Calculated properties

| Compound | System | Functional | Average two-dimensional elastic modulus E_2D [N/m] |
|---|---|---|---|
| NbS2 | free-standing 2D crystal | DFT (PBEsol) | 92.04 |
| BP | free-standing 2D crystal | PET-OMAD-S+D3(BJ) (machine-learned potential) | 130.8 |
| CdBr2 | free-standing 2D crystal | PET-OMAD-S (machine-learned potential) | 23.70 |
| B2PN | free-standing 2D crystal | DFT (r2SCAN) | 184.9 |
| TaS2 | sheet | DFT (PBEsol) | 108.3 |
| SnS2 | sheet | r2SCAN+D3(BJ)-ATM | 76.02 |
| Si | free-standing 2D crystal | DFT (LDA) | 71.64 |
| WSTe | free-standing 2D crystal | r2SCAN+D3(BJ) | 121.8 |
| GaSe | sheet | DFT (PBE) | 66.10 |
| ZrHf2Se4S2 | free-standing 2D crystal | SevenNet-l3i5 (machine-learned potential) | 54.57 |
| Sn2Pb2Se3S | free-standing 2D crystal | DFT (PBEsol) | 52.31 |
| AlN | free-standing 2D crystal | PET-OMat-S (machine-learned potential) | 106.7 |